Task: estimate the G0W0@ωB97X-D3(BJ)//ωB97X-D3(BJ) result for gaseous GeCl2(NMe3) (name: dichloro(trimethylamine)germanium) (remark: not checked against measurements).
Answer: E_B of occupied level 13 (numbered from the HOMO, degenerate levels grouped) 21.0 eV, E_B of occupied level 14 (numbered from the HOMO, degenerate levels grouped) 23.6 eV, E_B of occupied level 15 (numbered from the HOMO, degenerate levels grouped) 24.0 eV, E_B of occupied level 16 (numbered from the HOMO, degenerate levels grouped) 24.1 eV and E_B of occupied level 17 (numbered from the HOMO, degenerate levels grouped) 30.1 eV

Task: estimate the G0W0@ωB97X-D3(BJ)//ωB97X-D3(BJ) result for gaseous Hf(iPr)(NMe2)3 (name: tris(dimethylamido)(isopropyl)hafnium) (remark: not checked against measurements).
Answer: E_B of occupied level 13 (numbered from the HOMO, degenerate levels grouped) 15.4 eV, E_B of occupied level 14 (numbered from the HOMO, degenerate levels grouped) 16.0 eV, E_B of occupied level 15 (numbered from the HOMO, degenerate levels grouped) 18.1 eV, E_B of occupied level 16 (numbered from the HOMO, degenerate levels grouped) 19.8 eV, E_B of occupied level 17 (numbered from the HOMO, degenerate levels grouped) 21.6 eV and E_B of occupied level 18 (numbered from the HOMO, degenerate levels grouped) 22.7 eV

Task: estimate the G0W0@ωB97X-D3(BJ)//ωB97X-D3(BJ) result for gaseous Si(NMe2)4 (name: tetrakis(dimethylamino)silane) (remark: not checked against measurements).
Answer: E_B of occupied level 13 (numbered from the HOMO, degenerate levels grouped) 21.2 eV, E_B of occupied level 14 (numbered from the HOMO, degenerate levels grouped) 22.7 eV, E_B of occupied level 15 (numbered from the HOMO, degenerate levels grouped) 27.2 eV and E_B of occupied level 16 (numbered from the HOMO, degenerate levels grouped) 27.9 eV

Q: What does G0W0@ωB97X-D3(BJ)//ωB97X-D3(BJ) give for gaseous HfCl(OMe)2 (name: chlorodimethoxohafnium) (remark: not checked against measurements)?
A: The E_B of occupied level 13 (numbered from the HOMO, degenerate levels grouped) is 30.5 eV.